Computed values

## Pb2SSe (space group R3m)
DFT (PBE) results
hole effective mass (harmonic mean over directions): 0.625 mₑ

## monoclinic Ca₂FeSbO₆ (space group P2₁/m), biaxial ε∥ = +3%, (100) plane
DFT (PBE) results
remark: not the ground state
lattice parameter a: 5.374 Å
lattice constant b: 8.001 Å
c-axis lattice parameter: 5.837 Å
ρ_calc: 4.681 g/cm^3
average nearest-neighbor distance: 2.094 Å
shortest center-to-vertex distance in the Sb coordination polyhedron: 1.997 Å

## hexagonal RuWCN (space group P6₃mc)
SevenNet-l3i5 (machine-learned potential) results
heat of formation: 0.24 eV/atom

## Ge2Si (space group I-4m2), -1% biaxial strain in the (110) plane
DFT (r2SCAN) results
ε⊥ (normal to the (110) plane): 0.707 %

## tetragonal NaAgPdH₄ (space group I-4m2)
HSE06@PBE results
calculated Eg: 0.95 eV

## hexagonal MoWP₂I₂ (space group P-6m2)
DFT (LDA) results
DOS within ~0.2 eV of EF: 0.684 states/eV per atom

## SnSiGe2 (space group P3m1), +1% biaxial strain in the (0001) plane
rSCAN results
DOS within ~0.2 eV of EF: 0.046 states/eV per atom

## monoclinic RuRhCo₂ (space group C2/m), +2% (100) biaxial strain, out-of-plane dimension fixed
DFT (PBE) results
DOS within ~0.2 eV of EF: 1.610 states/eV per atom
Fermi velocity averaged over the Fermi surface: 2.808 10⁵ m/s
degree of spin polarisation around EF: -16.78 %
maximum local spin moment: 1.529 μB
average in-plane stress (tensile positive): 9.844 GPa

## monoclinic MnNi₃O₄ (space group P2/m)
rigid-ion Morse (force field) results
atomic volume: 9.6 Å³/atom

## monoclinic PdSeS (space group P2₁/c), uniaxially strained by +1% along [001], zero transverse strain
rVV10 results
minimum optical phonon frequency ω_min at the Γ point (imaginary modes negative): 28.15 cm^-1

## tetragonal HfZr₃O₈ (space group P-4m2), biaxial ε∥ = -1.5%, (001) plane
DFT (PBE) results
effective mass of electrons: 0.95 mₑ

## WTi3Si4 (space group Pmm2)
TPSS results
calculated Eg: 0.00 eV

## tetragonal GeSc₂Se₂Te₂ (space group I-4m2)
DFT (PBEsol) results
atomic volume: 25.5 Å³/atom

## tetragonal Ba₂MnVO₆ (space group P4/mmm)
DFT (PBEsol) results
magnetization M: 0.30 μ_B/atom

## orthorhombic KCoInF₆ (space group Imma)
PBE+U results
atomic volume: 17.9 Å³/atom

## HfZrTiS₆, 2D form
HSE03 results
VBM depth below vacuum: 6.69 eV

## monoclinic WReS₄ (space group P2₁/m)
rev-vdW-DF2 results
DOS within ~0.4 eV of EF: 0.323 states/eV per atom

## MgCr3O6 (space group Cmmm)
DFT (r2SCAN) results
magnetization M: 0.80 μ_B/atom

## tetragonal BaAl₂HfO₆ (space group P4/mmm), 2.5 GPa
DFT (PBE) results
effective mass of electrons: 0.55 mₑ

## wurtzite cadmium sulphide
DFT (PBEsol) results
calculated Eg: 1.09 eV
experimental value: band gap = 2.4 eV (greenockite)

## trigonal CdMgTe₂ (space group P3m1), 1.5 GPa
PET-OMat-S (machine-learned potential) results
atomic volume: 34.1 Å³/atom

## trigonal MgZnSe₂ (space group P3m1)
mBJ results
calculated direct gap Eg,dir: 2.991 eV

## hexagonal NaB (space group P6₃/mmc)
DFT (PBEsol) results
atomic volume: 15.0 Å³/atom

## tetragonal ZrNbN₂ (space group P4/mmm)
DFT (PBEsol) results
DOS within ~0.2 eV of EF: 0.434 states/eV per atom
Fermi velocity averaged over the Fermi surface: 8.547 10⁵ m/s